First-principles data

## rhombohedral MgTa2B6 in #166
r2SCAN results
ρ_calc: 9.18 g cm⁻³
energy relative to the most stable decomposition products: -75 meV atom⁻¹
crystal binding energy relative to isolated atoms: 6.75 eV/atom
total density of states (TDOS) at E_F: 0.08 per eV per atom

## orthorhombic Fe13Cu2Si4 in #65
r2SCAN results
ρ_calc: 7.48 g cm⁻³
crystal binding energy relative to isolated atoms: 4.74 eV/atom
total density of states (TDOS) at E_F: 0.62 per eV per atom

## monoclinic Tl2MoO4 in #5
r2SCAN+rVV10 results
ρ_calc: 7.25 g cm⁻³
energy relative to the most stable decomposition products: -75 meV atom⁻¹
crystal binding energy relative to isolated atoms: 4.84 eV/atom

## orthorhombic Ca3Al2As4 in #58
r2SCAN+rVV10 results
ρ_calc: 3.68 g cm⁻³
energy relative to the most stable decomposition products: -28 meV atom⁻¹
crystal binding energy relative to isolated atoms: 4.08 eV/atom
experiment: Ca3Al2As4 (C2/c): density = 3.71 g/cm³ (X-ray density, X-ray diffraction)

## Li2MgTi3O8 in P63mc
r2SCAN results
ρ_calc: 3.56 g cm⁻³
energy relative to the most stable decomposition products: 38 meV atom⁻¹
crystal binding energy relative to isolated atoms: 6.04 eV/atom

## orthorhombic ordered Bi2Se1.5S1.5 in #26
r2SCAN+D4 results
ρ_calc: 7.24 g cm⁻³
energy relative to the most stable decomposition products: 12 meV atom⁻¹

## Mg8Co3Mn3O16 in C2/m
r2SCAN+U results
ρ_calc: 4.38 g cm⁻³
energy relative to the most stable decomposition products: 23 meV atom⁻¹

## tetragonal MgTi2N2 in #129
r2SCAN results
ρ_calc: 4.20 g cm⁻³
energy relative to the most stable decomposition products: 97 meV atom⁻¹
crystal binding energy relative to isolated atoms: 5.59 eV/atom
total density of states (TDOS) at E_F: 0.46 per eV per atom

## Mg15Ti16RuO48 in R3
r2SCAN results
ρ_calc: 4.06 g cm⁻³
energy relative to the most stable decomposition products: 41 meV atom⁻¹
crystal binding energy relative to isolated atoms: 6.19 eV/atom

## orthorhombic ordered Sn0.5Ge0.5Se0.5S0.5 in #26
optB86b-vdW results
ρ_calc: 5.24 g cm⁻³
energy relative to the most stable decomposition products: 30 meV atom⁻¹

## rhombohedral MoTe2 in #155
r2SCAN+D4 results
ρ_calc: 7.15 g cm⁻³
energy relative to the most stable decomposition products: 17 meV atom⁻¹
experiment: MoTe2 (hexagonal, P63/mmc): density = 7.7 g/cm³ (298 K)

## rhombohedral ZrSnSe3 in #148
rev-vdW-DF2 results
ρ_calc: 5.35 g cm⁻³
energy relative to the most stable decomposition products: 90 meV atom⁻¹